{"formula": "MoC (molybdenum carbide)", "sg": "P-6m2", "case": "iridium diffusion by exchange with a vacancy, on Mo's site, paired with a vacancy of Mo, rich limits set by the pure elements or spontaneous vacancies, ignoring other compounds", "xc": "RPBE on r2SCAN geometries", "remark": "the same calculation in r2SCAN missed its lab check; diffusion in real samples may be far faster", "activation energy of diffusion with equilibrium vacancies, Mo-rich [eV]": 8.47, "activation energy of diffusion with equilibrium vacancies, C-rich [eV]": 8.10}
{"formula": "MoP (molybdenum phosphide)", "sg": "P-6m2", "case": "indium diffusion by exchange with a vacancy, on P's site, paired with a vacancy of P, rich limits set by the pure elements or spontaneous vacancies, ignoring other compounds", "xc": "optB86b-vdW on r2SCAN geometries", "remark": "the same calculation in r2SCAN missed its lab check; diffusion in real samples may be far faster", "activation energy of diffusion with equilibrium vacancies, Mo-rich [eV]": 3.60, "activation energy of diffusion with equilibrium vacancies, P-rich [eV]": 4.97}
{"formula": "intermetallic RuAl", "sg": "Pm-3m", "case": "lanthanum diffusion by exchange with a vacancy, on Al's site, paired with a vacancy of Al, rich limits set by the pure elements or spontaneous vacancies, ignoring other compounds", "xc": "PBEsol on r2SCAN geometries", "remark": "the same calculation in r2SCAN missed its lab check; a structure wasn't relaxed in its final electronic state; an upper bound; the vacancy wasn't relaxed in its final electronic state; diffusion in real samples may be far faster", "activation energy of diffusion with equilibrium vacancies, Ru-rich [eV]": 5.38, "activation energy of diffusion with equilibrium vacancies, Al-rich [eV]": 6.63}
{"formula": "ZrC (zirconium carbide)", "sg": "Fm-3m", "case": "iron diffusion by exchange with a vacancy, on C's site, paired with a vacancy of C, rich limits set by the pure elements or spontaneous vacancies, ignoring other compounds", "xc": "RPBE on r2SCAN geometries", "remark": "the same calculation in r2SCAN missed its lab check; diffusion in real samples may be far faster", "activation energy of diffusion with equilibrium vacancies, Zr-rich [eV]": 1.71, "activation energy of diffusion with equilibrium vacancies, C-rich [eV]": 2.59}
{"formula": "intermetallic Ni₂Al₃", "sg": "P-3m1", "case": "palladium diffusion by exchange with a vacancy, on Ni's site, paired with a vacancy of Ni, rich limits set by the pure elements or spontaneous vacancies, ignoring other compounds", "xc": "optB86b-vdW on r2SCAN geometries", "remark": "the same calculation in r2SCAN missed its lab check; the whole cell distorts, so it may depend on the cell's size; diffusion in real samples may be far faster", "activation energy of diffusion with equilibrium vacancies, Ni-rich [eV]": 4.33, "activation energy of diffusion with equilibrium vacancies, Al-rich [eV]": 2.78}
{"formula": "ZrN", "sg": "Fm-3m", "case": "Be migration by the vacancy mechanism, on Zr's site, paired with a vacancy of Zr, rich limits set by the pure elements or spontaneous vacancies, ignoring other compounds", "xc": "PBEsol on r2SCAN geometries", "remark": "the same calculation in r2SCAN missed its lab check; diffusion in real samples may be far faster", "activation energy of diffusion with equilibrium vacancies, Zr-rich [eV]": 6.00, "activation energy of diffusion with equilibrium vacancies, N-rich [eV]": 3.03}
{"formula": "Ni₃Si (nickel silicide)", "sg": "Pm-3m", "case": "hafnium diffusion by exchange with a vacancy, starting from Hf on Ni's site and a vacancy of Ni, whose lowest pair has Hf moved to Si's site, rich limits set by the pure elements or spontaneous vacancies, ignoring other compounds", "xc": "optB86b-vdW on r2SCAN geometries", "remark": "the same calculation in r2SCAN missed its lab check; an upper bound; diffusion in real samples may be far faster", "activation energy of diffusion with equilibrium vacancies, Ni-rich [eV]": 2.17, "activation energy of diffusion with equilibrium vacancies, Si-rich [eV]": 1.57}
{"formula": "intermetallic TiAl₃", "sg": "I4/mmm", "case": "antimony diffusion by exchange with a vacancy, on Al's site, paired with a vacancy of Al, rich limits set by the pure elements or spontaneous vacancies, ignoring other compounds", "xc": "PBEsol on r2SCAN geometries", "remark": "the same calculation in r2SCAN missed its lab check; an upper bound; diffusion in real samples may be far faster", "activation energy of diffusion with equilibrium vacancies, Ti-rich [eV]": 2.52, "activation energy of diffusion with equilibrium vacancies, Al-rich [eV]": 3.06}
{"formula": "TaN (tantalum nitride)", "sg": "P-62m", "case": "chromium diffusion by exchange with a vacancy, on Ta's site, paired with a vacancy of Ta, rich limits set by the pure elements or spontaneous vacancies, ignoring other compounds", "xc": "optB86b-vdW on r2SCAN geometries", "remark": "the same calculation in r2SCAN missed its lab check; may not be converged with the cell's size; diffusion in real samples may be far faster", "activation energy of diffusion with equilibrium vacancies, Ta-rich [eV]": 7.10, "activation energy of diffusion with equilibrium vacancies, N-rich [eV]": 4.42}
{"formula": "W", "sg": "Im-3m", "case": "La migration by the vacancy mechanism, on W's site, paired with a vacancy of W", "xc": "optB86b-vdW on r2SCAN geometries", "remark": "the same calculation in r2SCAN missed its lab check on differences between solutes; may not be converged with the cell's size", "diffusion activation energy at the equilibrium vacancy concentration [eV]": 4.53, "activation energy of diffusion at a fixed vacancy concentration [eV]": 1.26}
{"formula": "intermetallic ScAl", "sg": "Pm-3m", "case": "potassium diffusion by exchange with a vacancy, on Al's site, paired with a vacancy of Al, rich limits set by the pure elements or spontaneous vacancies, ignoring other compounds", "xc": "RPBE on r2SCAN geometries", "remark": "the same calculation in r2SCAN missed its lab check; the whole cell distorts, so it may depend on the cell's size; diffusion in real samples may be far faster", "activation energy of diffusion with equilibrium vacancies, Sc-rich [eV]": 2.45, "activation energy of diffusion with equilibrium vacancies, Al-rich [eV]": 3.31}
{"formula": "RhSi (rhodium silicide)", "sg": "Pnma", "case": "lithium diffusion by exchange with a vacancy, on Si's site, paired with a vacancy of Si, axes b < a < c, rich limits set by the pure elements or spontaneous vacancies, ignoring other compounds", "xc": "RPBE on r2SCAN geometries", "remark": "the same calculation in r2SCAN missed its lab check; diffusion in real samples may be far faster", "activation energy of diffusion with equilibrium vacancies, Rh-rich [eV]": 1.72, "activation energy of diffusion with equilibrium vacancies, Si-rich [eV]": 3.30}
{"formula": "Ta₂AlC (tantalum aluminum carbide)", "sg": "P6₃/mmc", "case": "calcium diffusion by exchange with a vacancy, starting from Ca on Al's site and a vacancy of Al, whose lowest pair has Ca moved to Ta's site", "xc": "RPBE on r2SCAN geometries", "remark": "the same calculation in r2SCAN missed its lab check; an upper bound; diffusion in real samples may be far faster", "equilibrium-vacancy diffusion activation energy with μ_Al set to bulk Al [eV]": 3.48}
{"formula": "Os", "sg": "P63/mmc", "case": "Ca migration by the vacancy mechanism, on Os's site, paired with a vacancy of Os", "xc": "r²SCAN", "remark": "this method missed its lab check on differences between solutes", "diffusion activation energy at the equilibrium vacancy concentration [eV]": 5.45, "activation energy of diffusion at a fixed vacancy concentration [eV]": 2.18}
{"formula": "intermetallic RuTi", "sg": "Pm-3m", "case": "nickel diffusion by exchange with a vacancy, on Ti's site, paired with a vacancy of Ti, rich limits set by the pure elements or spontaneous vacancies, ignoring other compounds", "xc": "optB86b-vdW on r2SCAN geometries", "remark": "the same calculation in r2SCAN missed its lab check; an upper bound; diffusion in real samples may be far faster", "activation energy of diffusion with equilibrium vacancies, Ru-rich [eV]": 4.76, "activation energy of diffusion with equilibrium vacancies, Ti-rich [eV]": 6.29}
{"formula": "AuAl2", "sg": "Fm-3m", "case": "Co migration by the vacancy mechanism, on Al's site, paired with a vacancy of Al, rich limits set by the pure elements or spontaneous vacancies, ignoring other compounds", "xc": "PBEsol on r2SCAN geometries", "remark": "the same calculation in r2SCAN missed its lab check; diffusion in real samples may be far faster", "activation energy of diffusion with equilibrium vacancies, Au-rich [eV]": 1.95, "activation energy of diffusion with equilibrium vacancies, Al-rich [eV]": 2.63}